When Ta-site W in Ba2BiTaO6 (R-3, #148) (1 in 4) is calculated with LDA, the net spin moment of the cell is 1 μB and the largest spin moment on one atom is 0.553 μB.
We ran mBEEF on MgPb4S4Se (Imm2, #44) and found that its hole mass (harmonic mean over directions) is 0.233 m_e.
We ran PBEsol on the (110) face of Ti3Mo2Pt (P4/mmm, #123) (6.7 Å film) and found that its surface energy is 2.40 J/m2.
When the (010) face of Ga3BNAs3 (Cm, #8) (3.7 Å film) is calculated with r2SCAN+rVV10, the ionization energy is 5.55 eV.
We ran r2SCAN+rVV10 on ZrSnPtSeS5 (Cm, #8) and found that its mean distance from S to its 3 nearest neighbours is 2.531 Å and its mean distance from Se to its 3 nearest neighbours is 2.570 Å.
When RhNi4CuAl6 (Amm2, #38) is calculated with rVV10, the density of states within about 0.4 eV of the Fermi level is 0.391 states/eV per atom.
When TiWO4 (Pnc2, #30) is calculated with CHGNet 0.3.0 (machine-learned potential), the volume is 11.5 Å³/atom.
When a film with its surfaces parallel to the (100) planes of Ti2Pt (about 8 Å thick) is calculated with r²SCAN, the work function is 3.70 eV.
When As substituting for Si (site 2 of 3) in CoSi4 (P3121) (1 in 24) is calculated with LDA (remark: doubtful: it includes the strain energy of another functional's geometry), the substitution energy is 0.27 eV.
When a neutral vacancy on the Ce sublattice (6-fold site) in CePt4B (P6/mmm, #191) (36-atom cell) is calculated with PBEsol, the mean outward shift of the defect site's first shell of neighbours is 0.031 Å and the largest shift of a host atom is 0.180 Å.
We ran SG4 on the (100) face of Nb6VPd (I4/mmm, #139) (6.9 Å film) and found that its computed band gap is 0.00 eV.
We ran SevenNet-0 (machine-learned potential) on Sn-site Be in stannite-type copper zinc tin sulfide (1 in 4) and found that its substitution energy is -0.67 eV.
We ran SCAN+rVV10 on a neutral vacancy on the Ca sublattice (site 2 of 2) in ordered CaAuP0.5Sb0.5 (P3m1, #156) (24-atom cell) (remark: doubtful) and found that its density of states within about 0.4 eV of the Fermi level is 0.293 states/eV per atom.
When Sb-site Rh (3-fold site) in Sb2AsS2 (C2/m, #12) (1 in 12) is calculated with r2SCANh, the computed widest gap near the Fermi level is 0.939 eV and the computed gap between filled and empty levels is 0.939 eV.
When a neutral vacancy on the H sublattice in KH2N (P2_12_12, #18) (32-atom cell) is calculated with r²SCAN, the net spin moment of the cell is 1 μB.
When a sheet of ZrV2Te6 (C2/m) (1 layer) is calculated with r²SCAN, the computed band gap is 0.00 eV.
We ran PBEsol on SrTi2Nb2O6 (Cmmm, #65) and found that its lattice constant a is 5.735 Å, its lattice constant b is 5.749 Å and its lattice constant c is 8.014 Å.
We ran MACE-MPA-0 (machine-learned potential) on the (11-20) face of CaHgO2 (P6_3/mmc, #194) (8.9 Å film) and found that its surface energy is 0.62 J/m2.
We ran r²SCAN on a neutral vacancy on the S sublattice (site 3 of 5) in Pb7S5SeTe (Imm2, #44) (28-atom cell) and found that its mean outward shift of the defect site's first shell of neighbours is -0.114 Å and its largest shift of a host atom is 0.741 Å.
When Rb4Zn2PbSn (Amm2) is calculated with LDA, the hole mass (harmonic mean over directions) is 0.912 m_e.
When the (110) surface of RhNiCuZn (F-43m) (6.1 Å film) is calculated with vdW-DF-cx, the computed band gap is 0.00 eV.
We ran r²SCAN on a neutral vacancy on the Ni sublattice (next to 2 Al and 10 Ni) in Ni8Al (I4/mmm, #139) (27-atom cell, Ni-rich) and found that its defect formation energy is 1.60 eV.
We ran SCAN+rVV10 on the (001) face of pseudo-scheelite CsO4I (21.6 Å film) and found that its ionization energy is 7.71 eV.
When neutral Ni on the Fe site (next to 4 Fe, 4 Ni and 4 Pd) in Fe3PtPdNi3 (P4mm, #99) (32-atom cell) is calculated with r2SCAN+rVV10, the density of states within about 0.4 eV of the Fermi level is 0.765 states/eV per atom, the spin polarisation near the Fermi level is -63.19 %, the net spin moment of the cell is 45.63 μB and the largest spin moment on one atom is 3.253 μB.